Computed values

formula & system & functional & remark & result \\
\hline
slab of Si(111) whose top-layer atoms are each capped with one H & etch step (*Si)SiH2F + H2O(g) → *SiH + SiH2F(OH)(g) (H2O breaking the last Si-Si back bond), A$_{cell}$ = 1.15 nm² & transition-state theory on HSE06-D3(BJ)//r2SCAN+rVV10 with a ωB97M-V cluster correction & r2SCAN+rVV10 missed its lab check on barriers & log10 of the reaction rate per free site in s⁻¹ from the gas phase at 1 Torr and 25 °C -15.8; log10 of the reaction rate per free site in s⁻¹ from the gas phase at 1 Torr and 250 °C -8.1; log10 of the reaction rate per free site in s⁻¹ from the gas phase at 1 Torr and 600 °C -3.9; log10(k/s⁻¹) for barrier crossing from the adsorbed state at 25 °C -9.0 \\
Si$_{0.5}$Ge$_{0.5}$(100)(2×1) with one F per dimer atom & etch step (*Si)2GeF2 + HF(g) → (*Si)GeF3 + *SiH (HF breaking the Ge-Si back bond; once the site has reacted with 1 F2), Ge site with initial d(Ge–F) = 1.72, 1.77 Å and d(Ge–Si) = 2.39, 2.40 Å, 1.22 nm² supercell & transition-state theory on r2SCAN+rVV10 & this method missed its lab check on barriers; one random arrangement of the alloy & log10 of the reaction rate per free site (s⁻¹) from the gas at 1 Torr and 25 °C -18.6; log10 of the reaction rate per free site (s⁻¹) from the gas at 1 Torr and 250 °C -9.4; log10 of the reaction rate per free site (s⁻¹) from the gas at 1 Torr and 600 °C -4.4; log10(k/s⁻¹) from the adsorbed state at 25 °C -17.2; log10(k/s⁻¹) from the adsorbed state at 250 °C -4.4; log10(k/s⁻¹) from the adsorbed state at 600 °C 2.5 \\
SiO$_{2}$(101) surface (α-cristobalite) bearing 4.9 OH/nm² as single silanols & reaction O-AlMe2* + NH3 → O-AlMe(NH2)* + CH4 (co-reactant's ligand exchange; following O-H* + AlMe3 → O-AlMe2* + CH4; the grafted Al is bonded to one O and one OH of the surface), in-plane supercell area 1.63 nm² & transition-state theory on RPBE//r2SCAN+rVV10 & r2SCAN+rVV10 missed its lab check on barriers & log10 of the reaction rate per free site in s⁻¹ from the gas at 1 Torr and 300 °C 0.7; log10 of the reaction rate per free site in s⁻¹ from the gas at 1 Torr and 400 °C 1.0; log10(k/s⁻¹) from the adsorbed state at 100 °C -0.8; log10(k/s⁻¹) from the adsorbed state at 200 °C 1.8; log10(k/s⁻¹) from the adsorbed state at 300 °C 3.5; log10(k/s⁻¹) from the adsorbed state at 400 °C 4.6 \\